Simulation summary

| formula | space group | case | method | remark | result | observed |
|---|---|---|---|---|---|---|
| RuCo3 | C2/m | - | r2SCAN | - | DOS within ~0.2 eV of EF 0.724 states/eV per atom; average band velocity magnitude at EF 3.660 10⁵ m/s; spin polarisation of the electronic states near the Fermi level -24.42 %; maximum site-projected spin moment 1.959 μ_B | - |
| AlGa2Sb3 | P3m1 | - | r2SCAN | - | Hill shear modulus 33.52 GPa; aggregate Young's modulus Y (VRH) 83.37 GPa; C11 104.3 GPa; C12 32.01 GPa; C13 26.07 GPa | - |
| GaS | P63mc | - | revTPSS | doubtful: it includes the strain energy of another functional's geometry | formation enthalpy -0.64 eV atom⁻¹ | GaS (P63/mmc): formation enthalpy -196 kJ/mol |
| HgZnTe2 | P3m1 | - | r2SCAN+D3(BJ) | - | V/N 31.2 Å³/atom | - |
| Ge4STeSe2 | Pm | -1% biaxial strain in the (001) plane | rVV10 | - | V/N 25.3 Å³/atom | - |
| Cd5HgSe6 | P-3m1 | - | LDA | - | formation enthalpy -0.39 eV atom⁻¹ | - |
| SnSeTe | - | 2D sheet, under an in-plane biaxial strain of +1.2% | r2SCAN | without LO-TO splitting | highest Γ-point phonon frequency 225 cm⁻¹ | - |
| Cd3Zn2Se5 | R3m | (11-20)-plane biaxial strain: +0.5% | r2SCAN | - | me* 0.10 m0 | - |